Compound	Space group	System	Functional	Remark	Result
tetragonal HfZrGa	P4/nmm	-	HSEsol	-	calculated band gap 0.00 eV
rhombohedral V6C3N	R3	-	PBEsol	-	formation energy -0.73 eV/atom
CoAl3	Cmcm	-	r2SCAN	-	volume 13.4 Å³/atom
rhombohedral Be3Cd2Zn2Se7	R3m	-	PET-OMAD-S (machine-learned potential)	without LO-TO splitting	highest zone-center phonon frequency 537 cm-1
cubic TiFeNiAl	F-43m	-	PBEsol	-	bulk modulus 187 GPa
cubic InZn2Sn	Fm-3m	-	PET-OMAD-S (machine-learned potential)	-	lowest optical phonon at the zone centre (negative if imaginary) 60.29 cm⁻¹
luzonite (Cu3AsS4)	-	-	MACE-MPA-0 (machine-learned potential)	-	bulk modulus 62 GPa
ZrNbGa2Sb2	P4mm	-	r2SCAN	-	calculated band gap 0.00 eV
triclinic ordered MnAs1.5P2.5	P1	-	PBEsol	-	volume 15.4 Å³/atom
Ca2HgNAs	P4/mmm	on the lattice of Ca2HgNSb	r2SCAN	-	density of states within about 0.2 eV of the Fermi level 0.270 states/eV per atom
MoIrNiZn	I-4m2	-	PBEsol	-	bulk modulus 254 GPa
BaSr3Sb2O	I4mm	-	SevenNet-0 (machine-learned potential)	-	elastic constant C44 13.75 GPa; Poisson's ratio (Hill average) 0.295; longitudinal speed of sound in a polycrystal 3.414 km/s; transverse speed of sound in a polycrystal 1.839 km/s; elastic Debye temperature 191.5 K